Computed values

La₄Sb₃S (space group P2/c) / r2SCAN+rVV10 / bulk modulus: 62 GPa
Al₃AsSe₃ (space group Cm) / a fit to the RPA's screening (on r2SCAN's bands) / inverse range of the screening: 1.18 Å⁻¹
LiZn2GaS4 (space group I-42m), (110) surface / r2SCAN meta-GGA / surface energy: 0.57 J/m2
Cu₂MgSnSe₄ (space group I-4) / r2SCAN meta-GGA / density: 5.07 g/cm³ / energy above competing phases: 21 meV/atom / cohesive energy: 3.47 eV/atom; vs experimental value: Cu2MgSnSe4 (tetragonal, I-42m): density = 5.197 g/cm³ (polycrystal, calculated from X-ray cell)